Simulation summary

crystal, space group, system, theory, remark, result
rhombohedral Bi2Te3, R-3m, electrons, r2SCAN + spin-orbit coupling, "The undoped crystal's own electrons and holes change the coefficient by 10 μV/K or more up to 10¹⁹ per cm³ at 300 K, up to 10¹⁹ at 600 K and up to 10²⁰ at 900 K, and the second set's often at heavier doping and lower temperature too. Those values, of which some even have their sign reversed, hang on the gap, and on giving electrons and holes the same relaxation time. r2SCAN usually makes a gap too narrow. HSE06 gives these bands a gap of 0.10 eV", highest power factor over relaxation time (300 K) 6.5 ×10¹⁰ W/(m K² s); highest power factor over relaxation time (600 K) 16 ×10¹⁰ W/(m K² s); highest power factor over relaxation time (900 K) 37 ×10¹⁰ W/(m K² s)
monoclinic ordered Hf0.5Zr0.5O2, P2_1, -, r²SCAN, -, band edge's slope at 300 K (conduction edge at a fixed lattice) -0.33 meV/K; band edge's zero point shift (conduction edge at a fixed lattice) -269 meV; band edge's shift at 300 K (conduction edge at a fixed lattice) -319 meV
hexagonal RuCo3, P-6m2, "Co 2p core level, reference: CoTe2, in space group 164", r²SCAN, -, binding energy from the Fermi level 778.37 eV; binding energy shift 0.31 eV; initial state part of the shift 0.85 eV; screening part of the shift -0.54 eV
CuSbAs2, I-42d, at 600 K, r2SCAN+rVV10, -, median free path (heat carriers) 44 nm; median speed (heat carriers) 2.1 km/s; median lifetime (heat carriers) 20 ps
BaAuAs, P63/mmc, electrons, r2SCAN + spin-orbit coupling, "The undoped crystal's own electrons and holes change the coefficient by 10 μV/K or more up to 10²⁰ per cm³ at 300 K, up to 10²⁰ at 600 K and up to 10²⁰ at 900 K, and the second set's often at heavier doping and lower temperature too. Those values, of which some even have their sign reversed, hang on the overlap, and on giving electrons and holes the same relaxation time. r2SCAN can close a real gap", highest power factor over relaxation time (300 K) 6.1 ×10¹⁰ W/(m K² s); highest power factor over relaxation time (600 K) 18 ×10¹⁰ W/(m K² s); highest power factor over relaxation time (900 K) 34 ×10¹⁰ W/(m K² s)
tetragonal BeLi2SiTe4, I-4, 600 K, r2SCAN+rVV10, -, lattice thermal conductivity within one 100 nm grain (a) 1.7 W/(m K); lattice thermal conductivity within one 100 nm grain (b) 1.7 W/(m K); lattice thermal conductivity within one 100 nm grain (c) 2.0 W/(m K)
BaSi(PO4)2, C2/m, at 300 K, r²SCAN, -, median free path (heat carriers) 6.3 nm; median speed (heat carriers) 3.1 km/s; median lifetime (heat carriers) 1.9 ps
tetragonal TaPrNaKO5, P4/nmm, -, r²SCAN, -, static permittivity 12.2
cubic Hg3NaRb4F12, Im-3m, -, r²SCAN, has imaginary modes; without LO-TO splitting, top optical phonon 426 cm⁻¹
rhombohedral Al2CaSb2O7, R32, conduction electrons, r2SCAN + spin-orbit coupling, -, Seebeck coefficient at 300 K (doping 1e+18 per cm³) -611 μV/K; Seebeck coefficient at 300 K (doping 1e+19 per cm³) -413 μV/K; Seebeck coefficient at 300 K (doping 1e+20 per cm³) -215 μV/K; Seebeck coefficient at 300 K (doping 1e+21 per cm³) -46 μV/K
orthorhombic SnHgAg2Se4, Pmn2_1, -, r2SCAN + spin-orbit coupling, "The undoped crystal's own electrons and holes change the coefficient by 10 μV/K or more up to 10¹⁹ per cm³ at 300 K, up to 10²⁰ at 600 K and up to 10²⁰ at 900 K, and the second set's often at heavier doping and lower temperature too. Those values, of which some even have their sign reversed, hang on the gap, and on giving electrons and holes the same relaxation time. r2SCAN usually makes a gap too narrow. HSE06 gives these bands a gap of 0.41 eV", "undoped Seebeck coefficient (a, 300 K) -11 μV/K; undoped Seebeck coefficient (a, 600 K) -13 μV/K; undoped Seebeck coefficient (a, 900 K) -15 μV/K; undoped Seebeck coefficient (b, 300 K) -90 μV/K; undoped Seebeck coefficient (b, 600 K) -97 μV/K; undoped Seebeck coefficient (b, 900 K) -102 μV/K"
monoclinic ordered Cd0.5Zn0.5Te, Cm, -, r2SCAN+rVV10, -, vibrational free energy (50 K) 19 meV/atom; vibrational free energy (100 K) 12 meV/atom; vibrational free energy (200 K) -17 meV/atom; vibrational free energy (298 K) -58 meV/atom; vibrational free energy (600 K) -227 meV/atom; vibrational free energy (1000 K) -511 meV/atom